r2SCAN meta-GGA gives the (010) surface of Ag2HgSiO4 (Fmm2) (ending in half a plane of Ag over O) a surface energy σ of 0.44 J/m2.

r2SCAN meta-GGA gives the (101) surface plane of tetragonal SrRuO3 (I4/mcm) (outermost layer half a layer of Ru, subsurface O) a surface energy σ of 1.48 J/m2.

r2SCAN meta-GGA gives the (001) surface plane of Cu2ZrF8 (I222) (outermost layer 2 F, subsurface Cu and 2 F) a surface energy σ of 0.56 J/m2.

r2SCAN+rVV10 gives the (001) surface plane of SnTe2 (Pbca) (outermost layer Te, subsurface Sn) a surface energy σ of 0.20 J/m2.